platinum copper sulfide (PtCuS2) (#53) | PBEsol+DMFT (remark: doubtful: differences from other cells or methods may come from unequal k-meshes, smearings or other settings) | largest instantaneous moment of a d shell: 0.477 μB | mass enhancement of the quasiparticles: 1.017